The reaction YI2* + F* → Y vacancy + YFI2(g) at a top Y atom (originally bonded to 8 F) on YF3(010) (1.66 nm² cell) was studied in ωB97M-V//r2SCAN+rVV10 (remark: not checked against measurements), where its desorption energy of the etch product equals 6.54 eV.
the aqueous-phase ligand exchange [Y(C2H3O2)(H2O)6]²⁺ + C2H3O2⁻ → [Y(C2H3O2)2(H2O)5]⁺ + H2O (ligand, in any protonation state: acetate) was studied in PBE0-D3(BJ)/SMD//B3LYP-D4 with 12 explicit outer waters (remark: the same calculation in ωB97M-V/SMD missed its lab check; the method's mean absolute error on like measurements is 3.3 log units), where its log10 of the binding constant at 25 °C equals -0.6.